DFT results

BiIn (Pnma); r2SCAN+rVV10; heat of formation: 0.01 eV atom⁻¹
AlFSe<sub>5</sub>Sn<sub>2</sub> (Cmmm); r2SCAN+rVV10; heat of formation: -0.75 eV atom⁻¹
Sb4Te3 (R-3m); r2SCAN+rVV10; heat of formation: -0.09 eV atom⁻¹
epsilon-Bi2O3 (Pccn), no spin; r2SCAN+rVV10; heat of formation: -1.33 eV atom⁻¹; vs experiment: Bi2O3 (monoclinic, P21/c): formation enthalpy -574 kJ/mol (298 K)
Cu<sub>4</sub>O<sub>4</sub>SSe (P4/n); r2SCAN+rVV10; heat of formation: -0.68 eV atom⁻¹
AgBi<sub>4</sub>In<sub>3</sub>Mg (P-43m); r2SCAN+rVV10; heat of formation: -0.01 eV atom⁻¹
ZnAl3O5 (P3); r²SCAN; heat of formation: -2.87 eV atom⁻¹
B<sub>3</sub>CoScW<sub>2</sub> (Cmcm); r²SCAN; heat of formation: -0.44 eV atom⁻¹
Bi<sub>2</sub>SnTe<sub>5</sub> (C2); r2SCAN+rVV10; heat of formation: -0.23 eV atom⁻¹
RbKAuBi (Ama2); r2SCAN+rVV10; heat of formation: -0.49 eV atom⁻¹
HfMoO<sub>4</sub> (P-4m2); r2SCAN+U; heat of formation: -2.95 eV atom⁻¹
ordered Rb$_{0.5}$Li$_{0.5}$Cl (Cmcm); r2SCAN0; heat of formation: -2.19 eV atom⁻¹
CrO<sub>7</sub>ScTa (P2<sub>1</sub>/c); r2SCAN+rVV10; heat of formation: -2.78 eV atom⁻¹
CdOI2 (Pc), no spin; r2SCAN+rVV10; heat of formation: -0.66 eV atom⁻¹
S<sub>5</sub>Sc<sub>2</sub>Zn<sub>2</sub> (R-3m); r2SCAN+rVV10; heat of formation: -1.49 eV atom⁻¹
CrNi2Ir (Pnma); r²SCAN; heat of formation: -0.06 eV atom⁻¹
Co<sub>3</sub>Fe<sub>2</sub>Sn (P-3m1); r²SCAN; heat of formation: -0.09 eV atom⁻¹
Al<sub>4</sub>Mo<sub>3</sub>Ti<sub>8</sub>V (Pmm2); r²SCAN; heat of formation: -0.35 eV atom⁻¹
Ag<sub>3</sub>O<sub>4</sub>V (Pmn2<sub>1</sub>); r²SCAN; heat of formation: -1.20 eV atom⁻¹
Cr2Mn3 (I4/mmm); r2SCAN+rVV10; heat of formation: 0.02 eV atom⁻¹
In<sub>2</sub>N<sub>2</sub>W (P6<sub>3</sub>/mmc); r2SCAN+rVV10; heat of formation: -0.33 eV atom⁻¹
BOV<sub>3</sub> (Cmcm); PBEsol; heat of formation: -1.17 eV atom⁻¹
GeMnNb (P-62m); PBEsol; heat of formation: -0.39 eV atom⁻¹
BIn<sub>2</sub>Ir<sub>6</sub> (Fm-3m); r²SCAN; heat of formation: -0.15 eV atom⁻¹
Ge<sub>2</sub>Mn<sub>2</sub>Th (I4/mmm); r²SCAN; heat of formation: -0.60 eV atom⁻¹
Cr<sub>2</sub>InMo<sub>5</sub>O<sub>12</sub> (R3); r2SCAN+U; heat of formation: -2.02 eV atom⁻¹
CaMoNiO<sub>6</sub> (P-1); r2SCAN+U; heat of formation: -1.96 eV atom⁻¹
As<sub>2</sub>C<sub>2</sub>Ca (Pm); r2SCAN+rVV10; heat of formation: -0.49 eV atom⁻¹
AgZnAlO3 (R3m); r²SCAN; heat of formation: -1.94 eV atom⁻¹
InRhTiO5 (Cc); r²SCAN; heat of formation: -2.05 eV atom⁻¹
HgLiPb<sub>2</sub> (P4mm); r²SCAN; heat of formation: -0.18 eV atom⁻¹
U2TiC2 (C2/m); r²SCAN; heat of formation: -0.41 eV atom⁻¹